## orthorhombic CaTi$_{2}$O$_{4}$(001) deposited on rhombohedral Sb(0001)
r²SCAN+rVV10 results
work of separation: 1.06 J/m²
shortest distance across: 3.13 Å
contact potential: -1.35 eV